Computed values

HSE06 hybrid DFT gives the (110) facet of CmO2 (Fm-3m) (t_film = 9.5 Å) (remark: doubtful) a WF of 4.91 eV.
HSE06 hybrid DFT gives the (110) facet of YB6 (yttrium boride) (Pm-3m) (t_film = 11.5 Å) a WF of 5.26 eV. Experiment gives YB6 (Pm-3m) a work function of 2.22 eV (thermionic emission).
DFT (PBEsol) gives the (100) surface of Ti2Pt (I4/mmm) (7.8 Å film) a WF of 3.82 eV.
r2SCAN meta-GGA gives the (11-20) facet of Nb4SnC2P (P-6m2) (t_film = 4.9 Å) a WF of 3.86 eV.
HSE06 hybrid DFT gives the (001) surface of Ca4Mg (I4/m) (10.0 Å film) a WF of 2.78 eV.
TASK gives the (110) surface of MgYPd2 (P4/mmm) (7.1 Å film) a WF of 3.21 eV.
r2SCAN+SOC predicts that the (101) facet of TaIr2 intermetallic (I4_1/amd) (t_film = 7.7 Å) has a WF of 4.56 eV.
WC gives the (11-20) facet of Mg3La2Zn3 intermetallic (R3m) (t_film = 10.0 Å) a WF of 2.67 eV.
r2SCAN meta-GGA predicts that a (11-20)-oriented slab of Ba2AgSi (barium silver silicide) (slab thickness of about 9 Å, indexed in the ordered cell, Ag atoms nearest the surface replaced with Zn) has a WF of 2.49 eV.
DFT (PBEsol) gives a (10-11) film of Nb6Ni7 (about 8 Å thick, with Ti for the outermost Nb) a WF of 4.21 eV.
PBEsol+D3 predicts that iodine replacing selenium (I_Se) (3-fold site) in a sheet of Bi2Sb2Se3Te3 (1/6 substitution) has a WF of 4.44 eV.
optB88-vdW gives the (10-11) facet of RhCo4 intermetallic (R-3m) (t_film = 4.4 Å) a WF of 4.51 eV.
HSE06 hybrid DFT gives the (100) facet of Ti2Mo2N3 (titanium molybdenum nitride) (I4/mmm) (t_film = 10.5 Å) a WF of 3.22 eV.
r2SCAN+D3(BJ)-ATM gives the (10-10) surface of Ba7Sr4Ca (P-3m1) (11.7 Å film) a WF of 2.41 eV.
MS1 gives the (100) facet of LaBiTe (lanthanum bismuth telluride) (Pnma) (t_film = 4.0 Å) (remark: doubtful) a WF of 3.99 eV.
r2SCAN+SOC gives the (11-20) facet of Mg2Pd4In3 intermetallic (P-3m1) (t_film = 9.1 Å) a WF of 4.32 eV.
HSE06 hybrid DFT predicts that the (10-11) surface of PtAg2 (P-3m1) (4.6 Å film) has a WF of 4.86 eV.
r2SCAN+rVV10 gives the (10-10) surface of Sc3Pd2Ni (P-3m1) (3.9 Å film) a WF of 2.93 eV.
DFT-LDA gives the (001) facet of V11Mo intermetallic (Immm) (t_film = 19.0 Å) a WF of 5.15 eV.
r2SCAN+SOC gives the (100) facet of SrAu2Sn2 intermetallic (P2_1/m) (t_film = 9.5 Å) a WF of 3.95 eV.
r2SCAN meta-GGA gives the (110) facet of Ir5CoAl4 intermetallic (P4/mmm) (t_film = 6.3 Å) a WF of 5.01 eV.
GAM predicts that the (11-20) facet of Sc2TeSe (R-3m) (t_film = 13.8 Å) has a WF of 3.31 eV.
r2SCAN meta-GGA predicts that the (11-20) facet of Ru2NiCu5 intermetallic (P3m1) (t_film = 6.4 Å) has a WF of 4.57 eV.
HISS predicts that the (100) surface of HfTaNb (I4mm) (5.0 Å film) has a WF of 3.48 eV.
r2SCAN meta-GGA predicts that molybdenum replacing niobium (Mo_Nb) in a sheet of NbAsSe5 (1/4 substitution) has a WF of 4.76 eV.
HSE06 hybrid DFT gives a (010)-oriented slab of Sc3RhGaAl2Sn2 (~12 Å thick ({10-10} of the parent hexagonal lattice), outermost Sc replaced by Mg) a WF of 3.85 eV.
DFT (PBEsol) gives the (100) facet of Co2Pd2Ni5 intermetallic (C2/m) (t_film = 15.4 Å) a WF of 4.56 eV.
DFT (PBEsol) predicts that the (110) facet of MoPd8 intermetallic (I4/mmm) (t_film = 5.8 Å) has a WF of 4.97 eV.
HSE06 hybrid DFT predicts that the (110) facet of LiNbIrAl intermetallic (F-43m) (t_film = 10.8 Å) (remark: doubtful) has a WF of 3.75 eV.
rev-vdW-DF2 predicts that a two-dimensional crystal of HfTaS2Se2 (P2/m) (1-layer slab) (remark: doubtful) has a WF of 5.19 eV.
HSE06 hybrid DFT gives a (110) film of Cs2Rh2NiS4 (about 8 Å thick (on the ordered crystal's own axes), with Se for the outermost S) a WF of 3.81 eV.
HSE06 hybrid DFT gives a (001)-oriented slab of LaIr4Ge6 (lanthanum iridium germanide) (ca. 9 Å thick, in the ordered crystal's own setting) (remark: doubtful: this k-mesh is coarse for a metal) a WF of 4.80 eV.